Calculations on the gas-phase dissociation CoCp(NH3) → Co(NH3) + Cp with ωB97M-V//ωB97X-D3(BJ) (remark: not checked against measurements; a ground state's spin is unsure) yield a ΔE_diss(0 K) of 3.49 eV. With r²SCAN, we obtain for an O atom (bonded to 3 Ga; 2.99 Å from the defect) at an O vacancy holding one H (charge +1; as H on metal; the missing O was bonded to 3 Ga; nearest metals Ga at 1.8 Å, Ga at 2.0 Å, Ga at 2.0 Å, Zn at 3.2 Å and Ga at 3.4 Å) in amorphous Ga-Zn oxide (Ga:Zn = 5:1) (remark: such values missed their lab check; a learned potential made the glass; includes a lasting rearrangement of the glass) a nuclear quadrupole coupling constant C_Q of ¹⁷O of 2.73 MHz and a η_Q of 0.61.